Simulation summary

* reaction Ru(cod)(CO)3* → Ru(CO)3* + cod* on Ru(0001), cod: 1,5-cyclooctadiene: harmonic transition-state theory on rev-vdW-DF2 (remark: this method missed its lab check on barriers; a ligand is bound by another atom than usual) lg(k_fwd/s⁻¹) at 200 °C -7.9, lg(k_fwd/s⁻¹) at 300 °C -3.9, lg(k_fwd/s⁻¹) at 400 °C -1.1
* β-Ga2O3 (C2/m) with I on 2.78% of the O sites (1.6×10²¹ cm⁻³), periodic array of neutral dopants, site beside 3 Ga (1 of them tetrahedral), at the undoped r2SCAN lattice, no spin-orbit coupling: HSE06 on r2SCAN geometries (remark: not checked against measurements; forms that distort the whole host were lower) rigid-band Fermi level above the CBM of the pristine host at the same electron density 1.371 eV, DOS at the Fermi level in the rigid-band approximation (undoped host, same electron density) 2.2e+21 per eV per cm³